Calculated properties

monoclinic Al-Mo compound Al8Mo3 (space group C2/m, #12), molybdenum antisite on the aluminum site paired with aluminum interstitial, most stable of the geometries considered, cell choice having 101° between the a and c axes | RPBE + dilute-defect thermodynamics (remark: not checked against measurements) | effective defect formation energy E_f,eff from the local Arrhenius slope of concentration at 300 °C, stoichiometric compound: 4.99 eV | effective defect formation energy E_f,eff from the local Arrhenius slope of concentration at 300 °C, off-stoichiometric with 0.2 at.% excess Al: 6.35 eV | effective defect formation energy E_f,eff from the local Arrhenius slope of concentration at 300 °C, off-stoichiometric with 0.2 at.% excess Mo: 3.83 eV